Computed values

With RPBE, we obtain for the Ge–vacancy pair in nickel (Fm-3m) (lowest-energy state along the hop path) a local moment on the solute of -0.1 μB and a change in the total moment from the defect of -2.9 μB. Calculations on the Mo–vacancy pair in fcc silver (lowest-energy state along the hop path) with r²SCAN yield a local moment on the solute of 3.0 μB and a change in the total moment from the defect of 4.0 μB.